DFT results

With optB88-vdW//rev-vdW-DF2, we obtain for Mo(NH2)F6* → Mo(NH2)F5* + F* on the Mo/N-terminated β-Mo2N(001) surface (remark: the same calculation in rev-vdW-DF2 missed its lab check; the program warned about an electronic state) an activation barrier relative to the adsorbed reactant of 0.12 eV.
Calculations on the reaction Si2Cl6* → SiCl2SiCl3* + Cl* on Si-terminated CoSi2(111) precovered with 2.0 Co(Cp) per nm² (1.49 nm² cell) with RPBE//rev-vdW-DF2 (remark: the barrier may be too low, as DFT didn't follow the whole path; the reactant is unbound in this method, so this means little) yield an activation barrier relative to the adsorbed reactant of 0.99 eV.
Calculations on the reaction RuO(Cp)* → RuO* + (Cp)* on Ru(10-15) with rev-vdW-DF2 (remark: this method missed its lab check; the barrier may be too low, as DFT didn't follow the whole path) yield an activation barrier relative to the adsorbed reactant of 0.30 eV.
Calculations on the bond scission of adsorbed W(OH)F4 that gives WF4* and OH* on Si-terminated WSi2(112) with the tetragonal crystal structure with rev-vdW-DF2 (remark: this method missed its lab check) yield an activation barrier relative to the adsorbed reactant of 0.23 eV.
Calculations on CH3CH* → CH3* + CH* on Si-terminated IrSi(011) (lattice parameters b < a < c) with RPBE//rev-vdW-DF2 yield an activation barrier relative to the adsorbed reactant of 1.91 eV.
Calculations on the reaction Rh(chd)* → Rh(cyclo[CH2CHCHCHCHCH])* + H* on Rh(111) (chd: 1,3-cyclohexadiene) with optB88-vdW//rev-vdW-DF2 (remark: the same calculation in rev-vdW-DF2 missed its lab check) yield an activation barrier relative to the adsorbed reactant of 0.63 eV.
With optB88-vdW//rev-vdW-DF2, we obtain for the reaction Mo(C6H6)* → Mo(cyclo[CCHCHCHCHCH])* + H* on Mo(321) (remark: the same calculation in rev-vdW-DF2 missed its lab check; the barrier may be far too high, as the path may not begin at the reactant's lowest pose) an activation barrier relative to the adsorbed reactant of 0.88 eV.
Calculations on the surface reaction SiOH* → OH* + Si* on the Si-terminated Mo5Si3(110) surface with optB88-vdW//rev-vdW-DF2 (remark: the same calculation in rev-vdW-DF2 missed its lab check) yield an activation barrier relative to the adsorbed reactant of 1.05 eV.